First-principles data

Crystal	Case	Theory	Remark	Result
halite-type Al0.67Sc0.33N with lutetium replacing 12.5% of the host cations	zero external stress, random alloy modelled by one Al26Sc16Lu6N48 SQS	r²SCAN+rVV10	-	mean Al charge state from Bader partitioning, positive for electron loss 2.51 e; mean Sc charge state from Bader partitioning, positive for electron loss 1.89 e; mean Lu charge state from Bader partitioning, positive for electron loss 1.93 e; mean N charge state from Bader partitioning, positive for electron loss -2.23 e
Al0.75Sc0.25N (wurtzite, anion-site occupancy: C 2.08%, O 2.08%)	zero external stress, random alloy modelled by one Al36Sc12CN46O SQS	r²SCAN+rVV10	-	mean Al charge state from Bader partitioning, positive for electron loss 2.49 e; mean Sc charge state from Bader partitioning, positive for electron loss 1.89 e; mean N charge state from Bader partitioning, positive for electron loss -2.35 e; mean O charge state from Bader partitioning, positive for electron loss -1.63 e; mean C charge state from Bader partitioning, positive for electron loss -2.82 e
Al-Ta co-doped m-ZrO2 (P21/c), 3.12 cat% Al and 3.12 cat% Ta	zero external stress, random alloy modelled by one Zr30AlTaO64 SQS	r²SCAN+rVV10	-	mean Al charge state from Bader partitioning, positive for electron loss 2.60 e; mean Zr charge state from Bader partitioning, positive for electron loss 2.68 e; mean Ta charge state from Bader partitioning, positive for electron loss 3.03 e; mean O charge state from Bader partitioning, positive for electron loss -1.34 e
halite-type AlN with scandium replacing 45.8% of the host cations	zero external stress, random alloy modelled by one Al26Sc22N48 SQS	r²SCAN+rVV10	-	mean Al charge state from Bader partitioning, positive for electron loss 2.52 e; mean Sc charge state from Bader partitioning, positive for electron loss 1.89 e; mean N charge state from Bader partitioning, positive for electron loss -2.23 e
rock salt AlN with Mg on 12.5% of the cation sites and Sn on 12.5% of the cation sites	stress-free, one quasi-random Al36Mg6Sn6N48 cell	r²SCAN+rVV10	-	mean Al charge state from Bader partitioning, positive for electron loss 2.53 e; mean Sn charge state from Bader partitioning, positive for electron loss 2.27 e; mean Mg charge state from Bader partitioning, positive for electron loss 1.72 e; mean N charge state from Bader partitioning, positive for electron loss -2.40 e
wurtzite-type AlN with gallium substituted on 16.7% of the cation sites	zero external stress, random alloy modelled by one Al40Ga8N48 SQS	r²SCAN+rVV10	-	mean Al charge state from Bader partitioning, positive for electron loss 2.50 e; mean Ga charge state from Bader partitioning, positive for electron loss 1.66 e; mean N charge state from Bader partitioning, positive for electron loss -2.36 e
wurtzite AlN with Ca on 8.33% of the cation sites and Si on 8.33% of the cation sites	(0001) film at +1% biaxial strain, one quasi-random Al40Ca4Si4N48 cell	r²SCAN+rVV10	-	mean Al charge state from Bader partitioning, positive for electron loss 2.49 e; mean Ca charge state from Bader partitioning, positive for electron loss 1.42 e; mean Si charge state from Bader partitioning, positive for electron loss 3.12 e; mean N charge state from Bader partitioning, positive for electron loss -2.46 e
Mg and Zr co-doped wurtzite AlN (16.7% and 16.7% of cation sites, respectively)	(0001) film, εxx = εyy = +1%, single SQS cell (Al32Mg8Zr8N48)	r²SCAN+rVV10	-	mean Al charge state from Bader partitioning, positive for electron loss 2.49 e; mean Mg charge state from Bader partitioning, positive for electron loss 1.70 e; mean Zr charge state from Bader partitioning, positive for electron loss 2.29 e; mean N charge state from Bader partitioning, positive for electron loss -2.33 e
wurtzite-type Al0.67Sc0.33N with lutetium substituted on 4.17% of the cation sites	zero external stress, random alloy modelled by one Al30Sc16Lu2N48 SQS	r²SCAN+rVV10	-	mean Al charge state from Bader partitioning, positive for electron loss 2.49 e; mean Sc charge state from Bader partitioning, positive for electron loss 1.88 e; mean Lu charge state from Bader partitioning, positive for electron loss 1.93 e; mean N charge state from Bader partitioning, positive for electron loss -2.26 e
vacancy-compensated antipolar Pbca-Hf0.5Zr0.5O2 (6.25 cation% Al, 3.12 cation% Ge, 1.56% of O sites vacant)	zero external stress, random alloy modelled by one Zr15Hf14Al2GeO63 SQS	r²SCAN+rVV10	-	mean Al charge state from Bader partitioning, positive for electron loss 2.60 e; mean Hf charge state from Bader partitioning, positive for electron loss 2.72 e; mean Zr charge state from Bader partitioning, positive for electron loss 2.69 e; mean Ge charge state from Bader partitioning, positive for electron loss 2.46 e; mean O charge state from Bader partitioning, positive for electron loss -1.37 e
Al-doped ferroelectric HfO2 (Pca21, 12.5% cation substitution, 3.12% of O sites vacant for charge compensation) with dopants filling adjacent (001) cation planes one after another	relaxed lattice, Hf28Al4O62 simulation cell	r²SCAN+rVV10	-	mean Al charge state from Bader partitioning, positive for electron loss 2.58 e; mean Hf charge state from Bader partitioning, positive for electron loss 2.73 e; mean O charge state from Bader partitioning, positive for electron loss -1.40 e
wurtzite-type Al0.67Sc0.33N with lanthanum substituted on 8.33% of the cation sites	(0001) film, εxx = εyy = +1%, single SQS cell (Al28Sc16La4N48)	r²SCAN+rVV10	-	mean Al charge state from Bader partitioning, positive for electron loss 2.48 e; mean Sc charge state from Bader partitioning, positive for electron loss 1.88 e; mean La charge state from Bader partitioning, positive for electron loss 1.80 e; mean N charge state from Bader partitioning, positive for electron loss -2.22 e
h-BN-like bulk AlN (layers kept flat) with 8.33% cation-site Hf and 8.33% anion-site C substitution	zero external stress, random alloy modelled by one Al44Hf4C4N44 SQS	r²SCAN+rVV10	-	mean Al charge state from Bader partitioning, positive for electron loss 2.52 e; mean Hf charge state from Bader partitioning, positive for electron loss 2.29 e; mean N charge state from Bader partitioning, positive for electron loss -2.46 e; mean C charge state from Bader partitioning, positive for electron loss -2.86 e
zinc blende AlN with La on 4.17% of the cation sites	stress-free, one quasi-random Al46La2N48 cell	r²SCAN+rVV10	-	mean Al charge state from Bader partitioning, positive for electron loss 2.49 e; mean La charge state from Bader partitioning, positive for electron loss 1.78 e; mean N charge state from Bader partitioning, positive for electron loss -2.46 e
wurtzite-type Al0.83Sc0.17N with lanthanum substituted on 2.08% of the cation sites	zero external stress, random alloy modelled by one Al39Sc8LaN48 SQS	r²SCAN+rVV10	-	mean Al charge state from Bader partitioning, positive for electron loss 2.49 e; mean La charge state from Bader partitioning, positive for electron loss 1.77 e; mean Sc charge state from Bader partitioning, positive for electron loss 1.88 e; mean N charge state from Bader partitioning, positive for electron loss -2.38 e
zinc blende Al0.67Sc0.33N with Mg on 6.25% of the cation sites and compensating vacancies on 2.08% of the N sites	stress-free, one quasi-random Al29Sc16Mg3N47 cell	r²SCAN+rVV10	-	mean Al charge state from Bader partitioning, positive for electron loss 2.47 e; mean Sc charge state from Bader partitioning, positive for electron loss 1.86 e; mean Mg charge state from Bader partitioning, positive for electron loss 1.67 e; mean N charge state from Bader partitioning, positive for electron loss -2.27 e
halite-type AlN with scandium replacing 29.2% of the host cations	zero external stress, random alloy modelled by one Al34Sc14N48 SQS	r²SCAN+rVV10	-	mean Al charge state from Bader partitioning, positive for electron loss 2.53 e; mean Sc charge state from Bader partitioning, positive for electron loss 1.89 e; mean N charge state from Bader partitioning, positive for electron loss -2.34 e
layered hexagonal Al0.67Sc0.33N doped with 8.33 cat% Ga, held flat	film constrained in plane to the (0001) net of the wurtzite phase, equibiaxial strain +2%, alloy modeled by one Al28Sc16Ga4N48 SQS	r²SCAN+rVV10	-	mean Al charge state from Bader partitioning, positive for electron loss 2.51 e; mean Sc charge state from Bader partitioning, positive for electron loss 1.87 e; mean Ga charge state from Bader partitioning, positive for electron loss 1.68 e; mean N charge state from Bader partitioning, positive for electron loss -2.23 e
halite-type AlN with yttrium replacing 16.7% of the host cations	zero external stress, random alloy modelled by one Al40Y8N48 SQS	r²SCAN+rVV10	-	mean Al charge state from Bader partitioning, positive for electron loss 2.52 e; mean Y charge state from Bader partitioning, positive for electron loss 1.98 e; mean N charge state from Bader partitioning, positive for electron loss -2.43 e
HfO2 (Pbcn, SG 60) with aluminum at 6.25% of cation sites, charge neutrality being kept by oxygen vacancies at 1.56% of oxygen sites	on a (111) polar-phase template at +3% epitaxial strain, in its own energetically favored orientation, one Hf30Al2O63 quasirandom configuration	r²SCAN+rVV10	-	mean Al charge state from Bader partitioning, positive for electron loss 2.59 e; mean Hf charge state from Bader partitioning, positive for electron loss 2.73 e; mean O charge state from Bader partitioning, positive for electron loss -1.39 e
rock salt AlN with Sc on 25% of the cation sites	stress-free, one quasi-random Al36Sc12N48 cell	r²SCAN+rVV10	-	mean Al charge state from Bader partitioning, positive for electron loss 2.53 e; mean Sc charge state from Bader partitioning, positive for electron loss 1.89 e; mean N charge state from Bader partitioning, positive for electron loss -2.37 e
polar orthorhombic ZrO2 whose cation sites are 12.5% Al and 6.25% Ge, with 3.12% of the O sites vacant to compensate	zero external stress, random alloy modelled by one Zr26Al4Ge2O62 SQS	r²SCAN+rVV10	the polar phase is strongly distorted	mean Al charge state from Bader partitioning, positive for electron loss 2.59 e; mean Zr charge state from Bader partitioning, positive for electron loss 2.68 e; mean Ge charge state from Bader partitioning, positive for electron loss 2.52 e; mean O charge state from Bader partitioning, positive for electron loss -1.37 e
wurtzite AlN with Zn on 16.7% of the cation sites and Si on 16.7% of the cation sites	(0001) film at -3% biaxial strain, one quasi-random Al32Zn8Si8N48 cell	r²SCAN+rVV10	-	mean Al charge state from Bader partitioning, positive for electron loss 2.50 e; mean Zn charge state from Bader partitioning, positive for electron loss 1.10 e; mean Si charge state from Bader partitioning, positive for electron loss 3.17 e; mean N charge state from Bader partitioning, positive for electron loss -2.38 e
wurtzite-type Al0.75Sc0.25N with yttrium substituted on 16.7% of the cation sites	(0001) film, εxx = εyy = +1%, single SQS cell (Al28Sc12Y8N48)	r²SCAN+rVV10	-	mean Al charge state from Bader partitioning, positive for electron loss 2.48 e; mean Y charge state from Bader partitioning, positive for electron loss 1.97 e; mean Sc charge state from Bader partitioning, positive for electron loss 1.89 e; mean N charge state from Bader partitioning, positive for electron loss -2.25 e
Ca and Si co-doped wurtzite AlN (16.7% and 16.7% of cation sites, respectively)	(0001) film, εxx = εyy = -2%, single SQS cell (Al32Ca8Si8N48)	r²SCAN+rVV10	-	mean Al charge state from Bader partitioning, positive for electron loss 2.49 e; mean Ca charge state from Bader partitioning, positive for electron loss 1.42 e; mean Si charge state from Bader partitioning, positive for electron loss 3.14 e; mean N charge state from Bader partitioning, positive for electron loss -2.42 e
rock salt Al0.75Sc0.25N with Mg on 12.5% of the cation sites and compensating vacancies on 4.17% of the N sites	stress-free, one quasi-random Al30Sc12Mg6N46 cell	r²SCAN+rVV10	-	mean Al charge state from Bader partitioning, positive for electron loss 2.52 e; mean Sc charge state from Bader partitioning, positive for electron loss 1.88 e; mean Mg charge state from Bader partitioning, positive for electron loss 1.70 e; mean N charge state from Bader partitioning, positive for electron loss -2.35 e
polar orthorhombic Hf0.5Zr0.5O2 whose cation sites are 3.12% Al and 3.12% Sc, with 1.56% of the O sites vacant to compensate	zero external stress, random alloy modelled by one Hf15Zr15AlScO63 SQS	r²SCAN+rVV10	-	mean Al charge state from Bader partitioning, positive for electron loss 2.58 e; mean Hf charge state from Bader partitioning, positive for electron loss 2.73 e; mean Zr charge state from Bader partitioning, positive for electron loss 2.69 e; mean Sc charge state from Bader partitioning, positive for electron loss 2.14 e; mean O charge state from Bader partitioning, positive for electron loss -1.36 e
rock salt AlN with Yb on 25% of the cation sites	stress-free, one quasi-random Al36Yb12N48 cell	r²SCAN+rVV10	-	mean Al charge state from Bader partitioning, positive for electron loss 2.51 e; mean Yb charge state from Bader partitioning, positive for electron loss 1.93 e; mean N charge state from Bader partitioning, positive for electron loss -2.37 e
Be and Ti co-doped wurtzite AlN (8.33% and 8.33% of cation sites, respectively)	zero external stress, random alloy modelled by one Al40Be4Ti4N48 SQS	r²SCAN+rVV10	-	mean Al charge state from Bader partitioning, positive for electron loss 2.50 e; mean Be charge state from Bader partitioning, positive for electron loss 1.73 e; mean Ti charge state from Bader partitioning, positive for electron loss 2.04 e; mean N charge state from Bader partitioning, positive for electron loss -2.40 e
orthorhombic antipolar ZrO2 (space group No. 61, Pbca) containing aluminum on 6.25% of its cation sites and charge-balancing oxygen vacancies on 1.56% of its O sites	zero external stress, random alloy modelled by one Zr30Al2O63 SQS	r²SCAN+rVV10	-	mean Al charge state from Bader partitioning, positive for electron loss 2.59 e; mean Zr charge state from Bader partitioning, positive for electron loss 2.69 e; mean O charge state from Bader partitioning, positive for electron loss -1.36 e
Zn and Zr co-doped wurtzite AlN (16.7% and 16.7% of cation sites, respectively)	(0001) film, εxx = εyy = 0%, single SQS cell (Al32Zn8Zr8N48)	r²SCAN+rVV10	-	mean Al charge state from Bader partitioning, positive for electron loss 2.49 e; mean Zn charge state from Bader partitioning, positive for electron loss 1.09 e; mean Zr charge state from Bader partitioning, positive for electron loss 2.29 e; mean N charge state from Bader partitioning, positive for electron loss -2.23 e
zinc blende Al0.83Sc0.17N with Gd on 16.7% of the cation sites	stress-free, one quasi-random Al32Sc8Gd8N48 cell	r²SCAN+rVV10	-	mean Al charge state from Bader partitioning, positive for electron loss 2.48 e; mean Sc charge state from Bader partitioning, positive for electron loss 1.85 e; mean Gd charge state from Bader partitioning, positive for electron loss 1.83 e; mean N charge state from Bader partitioning, positive for electron loss -2.27 e